Computed values

Zn₅Fe₅GaGeS₁₆ in P1, (11̄0)-oriented surface / r2SCAN (remark: may be polar) / surface energy per unit area 0.5 J m-2
Sr2YFe3O8 in P4/mmm / r2SCAN / total magnetic moment per atom 0.0 μB per atom
Sr₂IrSiSe₆ in P1̄ / r2SCAN / mean atomic volume 28 Å^3/atom
SnSe₇ in P1 / r²SCAN+rVV10 / ΔH_f -0.1 eV per atom
CdIn2S4 in Fd-3m / DD-r²SCANH with spin-orbit coupling / DD-r2SCANH minimum direct gap minus fundamental gap 0.12 eV
LuGaO in P4₂/mmc / r2SCAN / mean atomic volume 17 Å^3/atom
Fe₆Co₂Al in R3̄, double counting: fixed, bands: r2scan, kelvin: 600 / r²SCAN+DMFT at 600 K with a fixed double counting / DMFT magnetic-ion character of the band-edge states (lesser of the two edge values, 0 if there is no gap or a broad band defines it) 0.00 % / DMFT average long-lived local moment per Fe atom 1.80 μ_B
ScRhB in Pmma / r2SCAN / mass per unit volume 6.82 g/cc / E_hull (compound itself excluded from the hull) 119 meV per atom / cohesive energy (E_coh) 6.05 eV per atom / electronic DOS g(E_F) 0.35 per eV per atom
Mg₃In₄Te₉ in C2 / HSE06 / calculated band gap 1.8 eV
Mg₂V₂(PO₄)₂(OH)F in P1̄ / r²SCAN+U / mass per unit volume 3.09 g/cc
KTiCd5 in P3m1 / r2SCAN / total magnetic moment per atom 0.0 μB per atom
Zn₂ZrGeN₄ in Cc / r2SCAN / ΔH_f -0.7 eV per atom
CrNb₁₂O₁₀ in I4mm / r2SCAN / mass per unit volume 7.47 g/cc / E_hull (compound itself excluded from the hull) 31 meV per atom / cohesive energy (E_coh) 6.64 eV per atom / electronic DOS g(E_F) 0.33 per eV per atom
Cu4MgO3 in P2 / r2SCAN / total magnetic moment per atom 0.0 μB per atom
CaPd4Ga3 in P63/mmc, (0001) surface / r2SCAN / work function Φ 2.2 eV
B4O5S in C2 / HSE06 / calculated band gap 5.0 eV
AlPO4 in C2/m / DD-r²SCANH / calculated band gap 10.2 eV [experiment: AlPO4 (phase not stated): optical gap 8.1 eV]
Li₂Ca₂NdLuF₁₂ in P3, (101̄0)-oriented surface, alt. termination / r2SCAN / surface energy per unit area 0.8 J m-2
TiTa₃N₆ in P6̄m2 / r2SCAN / total magnetic moment per atom 0.0 μB per atom
Ti₂GeO₅ in P4/nmm / r²SCAN+U / ΔH_f -2.6 eV per atom
CaBi₂ZrS₆ in Fdd2 / r2SCAN / calculated direct band gap 2.28 eV
HgBeSe2 in P41212 / r²SCAN+rVV10 / mean atomic volume 23 Å^3/atom
NbRh3Bi12 in R-3 / r2SCAN / rigidity modulus 29 GPa / Young's modulus E 77 GPa
Ni12Ga7GeAs4 in P1 / r2SCAN / calculated band gap 0.0 eV
PrZn₃ in Pnma, (001)-oriented surface / r2SCAN / surface energy per unit area 1.1 J m-2
Ca2CoH4 in I4/mmm / r2SCAN / mean atomic volume 13 Å^3/atom
LiBiPo₂ in R3̄m / r²SCAN+rVV10 / mass per unit volume 8.42 g/cc / E_hull (compound itself excluded from the hull) 29 meV per atom / cohesive energy (E_coh) 2.70 eV per atom
FeSi₃ in Cmmm / r2SCAN / mass per unit volume 4.37 g/cc / E_hull (compound itself excluded from the hull) 193 meV per atom / cohesive energy (E_coh) 4.69 eV per atom / electronic DOS g(E_F) 0.32 per eV per atom
Sr₄Co₃RuO₁₂ in I4₁/a / r²SCAN+U (remark: the magnetic order is undecided) / highest magnetic moment on any atom 2.70 μ_B / μ_0M 0.64 T / magnitude of the spin polarisation of the Fermi-level density of states 100 % / FM stabilisation energy against the most favourable competing order 4 meV per magnetic atom
NiAl₂O₄ in I4̄2d / r2SCAN / incompressibility 229 GPa
Co3Bi in Cmcm / r²SCAN+rVV10 / highest magnetic moment on any atom 1.99 μ_B / μ_0M 0.00 T / magnitude of the spin polarisation of the Fermi-level density of states 0.00 % / FM stabilisation energy against the most favourable competing order -11 meV per magnetic atom
BaYNiO₄ in P2₁/m / r²SCAN+U (remark: the magnetic order is undecided) / highest magnetic moment on any atom 1.24 μ_B / μ_0M 0.12 T / FM stabilisation energy against the most favourable competing order -1 meV per magnetic atom